{"compound": "La-Rh-Ga compound LaRhGa3", "space_group": "I4mm", "method": "DFT (PBEsol)", "density of states within about 0.4 eV of the Fermi level [states/eV per atom]": 0.575}